Crystal	Space group	Case	Method	Remark	Net spin on the atom (in its Voronoi cell) [electrons]
hexagonal lanthana	-	aluminum-for-lanthanum substitution, charge -1, spin 1/2, about Cs symmetry, nucleus: La with 7 O at 2.35 to 2.70 Å, 8.62 Å from the atom with the most spin	DD-PBE0 on HSE06 geometries	the cell is far too small for this state	0.003
cubic Y2O3	Ia-3	Zr on Y's site next to a vacancy of Y, charge -1, spin 1/2, on the Y site with 6 O at a mean 2.28 Å and the Y site with 6 O at a mean 2.28 Å, about C1 symmetry, nucleus: Y with 6 O at 2.20 to 2.37 Å, 2.28 Å from the atom with the most spin	PBEsol on HSE06 geometries	this charge is never the stable one	-0.010